First-principles data

| Compound | Symmetry | Case | Method | Smallest-magnitude principal value of the ¹⁷O hyperfine tensor [MHz] | ¹⁷O HFC principal value Aii (second largest in magnitude) [MHz] | Largest-magnitude principal value of the ¹⁷O hyperfine tensor [MHz] | A_iso^core(¹⁷O) [MHz] |
|---|---|---|---|---|---|---|---|
| alpha-quartz O2Si | P3221 | Au_Si, charge 0, spin 1/2, about C1 symmetry, nucleus: O with 1 Si at 1.65 Å and 1 Au at 1.89 Å, 3.69 Å from the atom with the most spin | HSE | 40.2 | 44.6 | -119 | 43.5 |
| baddeleyite-type HfO2 | - | Hf_i, charge +3, spin 1/2, about C1 symmetry, nucleus: O with 4 Hf at 2.04 to 2.22 Å, 2.04 Å from the atom with the most spin | HSE | 2.77 | 4.35 | -8.29 | 1.89 |
| α-Al2O3 | R-3c | C on Al's site, charge +3, spin 1, about C1 symmetry, nucleus: O with 3 Al at 1.88 to 2.00 Å, with the most spin, mean of 2 alike | HSE | 31.6 | 33.0 | -142 | 49.3 |